Simulation summary

Within LDA, TiNi2Al (Fm-3m, #225) is found to have a volume per atom of 12.0 Å³ per atom.

Within GAM, Fr2Ag3I2Br3 (C2/m) (remark: doubtful: it includes the strain energy of another functional's geometry) is found to have a formation energy of -0.94 eV per atom.

Within LDA, LiNi2P2 (I4/mmm) is found to have a near-Fermi-level density of states (DOS, window half-width ≈ 0.2 eV) of 0.478 states/eV per atom.

Within HSE06, Li3Cl2At (Imm2) (-1.2% biaxial strain in the (001) plane) is found to have a theoretical Eg^dir of 4.141 eV.

Within PET-OMat-S+D3(BJ) (machine-learned potential), SnGeAs2Se2 (Pnna, #52) is found to have a compression modulus of 28 GPa.

IrPt3 (P4/mmm, #123) was studied in r²SCAN, where its compression modulus equals 294 GPa.

Within optB88-vdW, Ga (Cmcm, #63) is found to have a near-Fermi-level density of states (DOS, window half-width ≈ 0.2 eV) of 0.413 states/eV per atom and an average vF of 12.76 10⁵ m/s.

In experiments on unstrained GeTe (rhombohedral, R3m), the highest zone-centre phonon is 122 cm⁻¹ (A1 mode, Raman). alpha-GeTe (R3m) (+1.5% shear strain between [0001] and [1-100]) was studied in optB88-vdW (remark: doubtful: the differences between the cells may be largely numerical noise or rounding; without LO-TO splitting), where its ω_max(Γ) equals 148 cm-1.

BaSeSO6 (R3, #146) was studied in r2SCAN+D3(BJ), where its compression modulus equals 7 GPa.

Hf2PdAl3 (R-3m, #166) was studied in r2SCAN+D3(BJ), where its near-Fermi-level density of states (DOS, window half-width ≈ 0.2 eV) equals 0.735 states/eV per atom.

Within TASK, Nb2MoCo (P4/mmm, #123) (uniaxial [001] strain of +3.6%) is found to have a near-Fermi-level density of states (DOS, window half-width ≈ 0.2 eV) of 0.607 states/eV per atom, an average vF of 4.130 10⁵ m/s, a DOS spin polarization near EF of 43.80 % and a maximum local spin moment of 1.697 μ_B.

Within HSE06, NbZr2C (Cmcm, #63) is found to have a volume per atom of 16.6 Å³ per atom.

Within rSCAN, Al4SbBi3 (P-43m, #215) is found to have a formation energy of -0.08 eV per atom.

MgCd2HgSe4 (I-42m, #121) was studied in OFR2, where its volume per atom equals 27.8 Å³ per atom.

Within DSH, Rb2NaLiTe2 (P-4m2, #115) is found to have a theoretical Eg^dir of 3.825 eV.

Within HSE06@PBE, B4P2AsSb (Pmm2, #25) is found to have a theoretical energy gap of 1.31 eV.

Within vdW-DF, Hf2ZrSnSe6S2 (C2, #5) (remark: doubtful: it includes the strain energy of another functional's geometry) is found to have a ΔE_mix vs. C2/m Hf2ZrSnSe8 and C2/m Hf2ZrSnS8 of 4.294 meV atom⁻¹.

PtAu2Zn3 (P4/mmm) was studied in PBEsol, where its near-Fermi-level density of states (DOS, window half-width ≈ 0.2 eV) equals 0.291 states/eV per atom.

Within HISS, VCrIr3Mn3 (P-6m2, #187) (uniaxial [11-20] strain of +2%) is found to have a theoretical energy gap of 0.00 eV.

Sc8Zr2ZnHg (I4/mmm, #139) (uniaxial [110] strain of -1%) was studied in PET-OMAD-S (machine-learned potential), where its softest optical mode frequency at q = 0 (negative if unstable) equals 59.82 cm-1.

MgSnO2 (I4mm) (+0.5% biaxial strain in the (100) plane) was studied in r2SCAN+D3(BJ), where its total energy per atom referenced to zero strain equals 0.149 meV atom⁻¹ and its ⟨σ∥⟩ (tension positive) equals 0.282 GPa.

Cs2RbMg3H9 (R-3m) was studied in N12, where its harmonic average of the effective mass of holes over crystal directions equals 1.085 m0.

SrF2 (P-62m, #189) (lattice fixed to that of BaF2) was studied in HSE06, where its theoretical energy gap equals 7.93 eV.

Within r²SCAN, Mg2Cd2HgTe5 (Imm2, #44) (under biaxial strain of -0.8% in the (100) plane) is found to have a total energy per atom referenced to zero strain of 0.858 meV atom⁻¹ and a ⟨σ∥⟩ (tension positive) of -0.499 GPa.